First-principles data

When the gas-phase ion-pair formation e⁻ + Mo(CO)(PH3) → Mo(PH3)⁻ + CO⁺ + e⁻ is calculated with r²SCAN-D4//ωB97X-D3(BJ) (remark: not checked against measurements; a ground state's spin is unsure; the neutral has a lower form), the 0 K thermochemical threshold energy is 15.21 eV.

When the Al(NiPr₂) + H⁺ + 2e⁻ channel in the electron ionization of gas-phase AlH(NiPr₂) is calculated with r²SCAN-D4//ωB97X-D3(BJ) (remark: not checked against measurements), the 0 K thermochemical threshold energy is 15.57 eV.

We ran ωB97M-V//ωB97X-D3(BJ) on the gas-phase dissociative electron attachment e⁻ + Y(MeCp)3 → Y(MeCp)2⁻ + MeCp (remark: not checked against measurements; spin-contaminated) and found that its 0 K thermochemical threshold energy is 3.82 eV.

When the gas-phase dissociative ionization e⁻ + RuHF → RuH⁺ + F + 2 e⁻ is calculated with CCSD(T)//ωB97X-D3(BJ) (remark: not checked against measurements; a ground state's spin is unsure), the 0 K thermochemical threshold energy is 12.65 eV.

When the gas-phase dissociative ionization e⁻ + Ph → C6H4⁺ (SMILES c1ccccc#1) + H + 2 e⁻ (parent molecule: phenyl radical) is calculated with ωB97M-V//ωB97X-D3(BJ) (remark: not checked against measurements), the 0 K thermochemical threshold energy is 12.99 eV.

We ran ωB97M-V//ωB97X-D3(BJ) on the gas-phase dissociative electron attachment e⁻ + Ir(MeCp)(CO)2 → Ir(CO)2 + MeCp⁻ (remark: not checked against measurements) and found that its 0 K thermochemical threshold energy is 2.39 eV.

When the gas-phase dissociative ionization e⁻ + MgBr(NH2) → Mg(NH2) + Br⁺ + 2 e⁻ is calculated with ωB97M-V//ωB97X-D3(BJ) (remark: not checked against measurements), the 0 K thermochemical threshold energy is 15.96 eV.

When the gas-phase dissociative ionization e⁻ + In(MeCp)Me2 → InMe2 + MeCp⁺ + 2 e⁻ is calculated with r²SCAN-D4//ωB97X-D3(BJ) (remark: not checked against measurements; a ground state's spin is unsure), the 0 K thermochemical threshold energy is 10.18 eV.

We ran CCSD(T)//ωB97X-D3(BJ) on the gas-phase dissociative electron attachment e⁻ + SnH2(NMe2) → SnH(NMe2) + H⁻ (remark: not checked against measurements) and found that its 0 K thermochemical threshold energy is 0.69 eV.

When the gas-phase ion-pair formation e⁻ + AlMeBr → AlMe⁺ + Br⁻ + e⁻ is calculated with PBE0-D3(BJ)//ωB97X-D3(BJ) (remark: not checked against measurements), the 0 K thermochemical threshold energy is 7.47 eV.

We ran PBE0-D3(BJ)//ωB97X-D3(BJ) on dissociative ionization of gaseous CoF by electron impact to give Co + F⁺ + 2 e⁻ (remark: not checked against measurements; a ground state's spin is unsure) and found that its 0 K thermochemical threshold energy is 21.96 eV.

When the gas-phase ion-pair formation e⁻ + TeH(iPr) → Te(iPr)⁺ + H⁻ + e⁻ is calculated with ωB97M-V//ωB97X-D3(BJ) (remark: not checked against measurements), the 0 K thermochemical threshold energy is 10.03 eV.